Calculated properties

an extra Mo atom in amorphous Na2Si2O5, charge 0, mean over cells' lowest sites
functional: HSE06 on r²SCAN geometries
remark: not checked against measurements; a learned potential made the glass
solution energy (against a free Mo atom): -1.60 eV

cubic nickel disilicide (Fm-3m), niobium at the silicon position (NbSi)
functional: RPBE on r²SCAN geometries
remark: not checked against measurements
solution energy (against bulk Nb and bulk Si): 0.57 eV

amorphous Zr2Al2O7, one N2 molecule, at one cell's lowest site, centred 1.81 Å from the nearest atom of the undisturbed glass, closest contact N to O 2.40 Å
functional: PBE0-D3(BJ) on r²SCAN+rVV10 geometries
remark: not checked against measurements; a learned potential made the glass; bonds of the glass change; for the intact gas, which may also react with the glass
solution energy (from the free gas, negative if bound): 1.03 eV

orthorhombic titanium disilicide (Cmcm), gold at the titanium position (AuTi), chemical-potential range limited by precipitation of the pure elements or by vacancies forming spontaneously, without other compounds as competing phases
functional: DFT-r2SCAN
remark: not checked against measurements
solution energy (Ti-rich, Au from bulk Au): 4.39 eV
solution energy (Si-rich, Au from bulk Au): 2.97 eV

W_i in amorphous GeS2, q = +4, E_F = E_g/2 above the VBM, average of the lowest-energy sites of all cells
functional: r²SCAN+rVV10 on r²SCAN geometries
remark: not checked against measurements; a learned potential made the glass; the guest binds to a flaw of the glass in some cells
solution energy (against bulk W): 4.20 eV
solution energy (against a free W atom): -4.16 eV

trigonal divanadium nitride (P-31m), C trapped at a vacancy of N, the lowest of the inequivalent N sites, C coordinated by 6 V, vacancy formation included, C supplied by CH4 releasing H2, removed N to the pure element
functional: r²SCAN+rVV10 on rescaled r²SCAN geometries
remark: not checked against measurements
solution energy (without zero-point energy): 2.68 eV
solution energy (with zero-point energy from r2SCAN): 2.14 eV

an extra V atom in amorphous W50Si20N30, relaxed from the largest voids, mean over sites
functional: DFT-r2SCAN
remark: not checked against measurements; a learned potential made the glass; the glass settled further at some sites
solution energy (against bulk V): -0.90 eV

Ti2N (P42/mnm), Sc on Ti's site, rich limits set by the pure elements or spontaneous vacancies, ignoring other compounds
functional: DFT-r2SCAN
remark: not checked against measurements
solution energy (Ti-rich, Sc from bulk Sc): 0.45 eV
solution energy (N-rich, Sc from bulk Sc): -1.75 eV

Ti5Si3 (P63/mcm), In on Ti's site, the lowest of the inequivalent sites
functional: PBEsol on r²SCAN geometries
remark: not checked against measurements
solution energy (against bulk In and bulk Ti): 1.79 eV

HfB2 (P6/mmm), F trapped at a vacancy of B, F next to 3 Hf and 4 B, including the vacancy's formation, F taken from HF with release of H2, removed B referred to the pure element
functional: DFT-r2SCAN
remark: not checked against measurements
solution energy (without zero-point energy): 5.55 eV
solution energy (with zero-point energy): 5.53 eV

single Sc atom inserted into an amorphous SiN:H network with 20 at.% H, net charge 0, mean of per-cell minimum-energy sites
functional: PBEsol on r²SCAN geometries
remark: not checked against measurements; the glass is a bond-switching model; the guest binds to a flaw of the glass in some cells
solution energy (against bulk Sc): -0.80 eV
solution energy (against a free Sc atom): -5.33 eV

Co_i in amorphous ZnSnO3, q = +2, E_F = E_g/2 above the VBM, average of the lowest-energy sites of all cells
functional: r²SCAN+rVV10 on r²SCAN geometries
remark: not checked against measurements; a learned potential made the glass; charge or spin leaves the guest in some cells
solution energy (against bulk Co): -1.83 eV
solution energy (against a free Co atom): -6.73 eV

hexagonal vanadium nitride (P-6m2), rhodium at the vanadium position (Rh_V), chemical-potential range limited by precipitation of the pure elements or by vacancies forming spontaneously, without other compounds as competing phases
functional: RPBE on r²SCAN geometries
remark: not checked against measurements
solution energy (V-rich, Rh from bulk Rh): 4.32 eV
solution energy (N-rich, Rh from bulk Rh): 2.37 eV

trigonal ditantalum nitride (P-31m), beryllium at an interstitial site (Be_i)
functional: optB86b-vdW on r²SCAN geometries
remark: not checked against measurements
solution energy (against bulk Be): 2.18 eV

Ni_i in amorphous LaAlO3, q = +1, E_F = E_g/2 above the VBM, average of the lowest-energy sites of all cells
functional: r²SCAN+rVV10 on r²SCAN geometries
remark: not checked against measurements; a learned potential made the glass
solution energy (against bulk Ni): 1.05 eV
solution energy (against a free Ni atom): -3.80 eV

cubic ScAl (Pm-3m), calcium at the scandium position (CaSc)
functional: PBEsol on r²SCAN geometries
remark: not checked against measurements
solution energy (against bulk Ca and bulk Sc): 0.83 eV

cubic trimolybdenum silicide (Pm-3n), vanadium at the molybdenum position
functional: RPBE on r²SCAN geometries
remark: not checked against measurements
solution energy (against bulk V and bulk Mo): -0.51 eV

hexagonal tantalum disilicide (P6222), rhodium at the silicon position (RhSi), chemical-potential range limited by precipitation of the pure elements or by vacancies forming spontaneously, without other compounds as competing phases
functional: RPBE on r²SCAN geometries
remark: not checked against measurements
solution energy (Ta-rich, Rh from bulk Rh): -0.15 eV
solution energy (Si-rich, Rh from bulk Rh): 0.52 eV

hexagonal tantalum nitride (P-6m2), yttrium at the tantalum position (YTa)
functional: DFT-r2SCAN
remark: not checked against measurements
solution energy (against bulk Y and bulk Ta): 1.69 eV

Al2SiO5 in non-crystalline form, one Kr atom, lowest-energy solute site in one amorphous cell, centred 2.47 Å from the nearest atom of the solute-free host, minimum solute–host separation r(Kr–O) = 2.85 Å
functional: r²SCAN+rVV10
remark: not checked against measurements; a learned potential made the glass; bonds of the glass change; counted from a lower form of the glass
solution energy (from the free gas, negative if bound): 1.01 eV
zero-point correction to the solution energy: 0.02 eV

an extra Ti atom in hydrogenated amorphous silicon carbonitride (SiCN:H) with 39% H, charge +2, Fermi level at mid-gap, mean over cells' lowest sites
functional: HSE06 on r²SCAN geometries
remark: not checked against measurements; the glass is a bond-switching model; the glass settled further in some cells; this method may prefer other sites
solution energy (against a free Ti atom): -2.55 eV

tetragonal copper dialuminide (I4/mcm), calcium at the aluminum position (CaAl), chemical-potential range limited by precipitation of the pure elements or by vacancies forming spontaneously, without other compounds as competing phases
functional: optB86b-vdW on r²SCAN geometries
remark: not checked against measurements
solution energy (Cu-rich, Ca from bulk Ca): -0.23 eV
solution energy (Al-rich, Ca from bulk Ca): 0.01 eV

cubic tungsten mononitride (Pm-3m), indium at the nitrogen position (InN), chemical-potential range limited by precipitation of the pure elements or by vacancies forming spontaneously, without other compounds as competing phases
functional: DFT-r2SCAN
remark: not checked against measurements
solution energy (W-rich, In from bulk In): 4.62 eV
solution energy (N-rich, In from bulk In): 5.57 eV

hexagonal Ti2AlN (P63/mmc), F trapped at a vacancy of Al, F neighboring 3 Ti, incl. Al vacancy formation, μ_F from HF with H2 as product, μ_Al from pure Al
functional: r²SCAN+rVV10 on rescaled r²SCAN geometries
remark: not checked against measurements
solution energy (without zero-point energy): 1.40 eV
solution energy (with zero-point energy from r2SCAN): 1.35 eV

amorphous silicon oxycarbide with 9% C and without H, containing one interstitial Ge atom, q = +2, E_F = E_g/2 above the VBM, average of the lowest-energy sites of all cells
functional: HSE06 on r²SCAN geometries
remark: not checked against measurements; the glass is a bond-switching model
solution energy (against a free Ge atom): -1.22 eV

cubic RuTi (Pm-3m), palladium at the titanium position (PdTi)
functional: optB86b-vdW on r²SCAN geometries
remark: not checked against measurements; may not be converged with the cell's size
solution energy (against bulk Pd and bulk Ti): 2.00 eV

orthorhombic molybdenum mononitride (Pnma), iron at an interstitial site (Fe_i)
functional: RPBE on r²SCAN geometries
remark: not checked against measurements; the perfect host can distort, which makes this less sure
solution energy (against bulk Fe): 3.45 eV

Os (P63/mmc), Cd on Os's site
functional: RPBE on r²SCAN geometries
remark: not checked against measurements
solution energy (against bulk Cd): 2.68 eV

Ta2C (P-3m1), Ti on Ta's site
functional: optB86b-vdW on r²SCAN geometries
remark: not checked against measurements
solution energy (against bulk Ti and bulk Ta): -0.15 eV

Ti_i in a-SiCN:H ([H] = 21 at.%), q = +1, E_F = E_g/2 above the VBM, average of the lowest-energy sites of all cells
functional: HSE06 on r²SCAN geometries
remark: not checked against measurements; the glass is a bond-switching model; the guest binds to a flaw of the glass in some cells
solution energy (against a free Ti atom): -5.94 eV

cubic purple plague (Fm-3m), antimony at the gold position (SbAu), chemical-potential range limited by precipitation of the pure elements or by vacancies forming spontaneously, without other compounds as competing phases
functional: PBEsol on r²SCAN geometries
remark: not checked against measurements
solution energy (Au-rich, Sb from bulk Sb): 2.05 eV
solution energy (Al-rich, Sb from bulk Sb): 0.69 eV